formula	symmetry	method	remark	magnetic moment [μB/atom]
Cu₂TiSn	Fm3̄m, no. 225	r2SCAN meta-GGA	-	0.00
Li₄Cr₂TcO₇	P1, no. 1	r2SCAN+rVV10	the magnetic order is undecided	0.21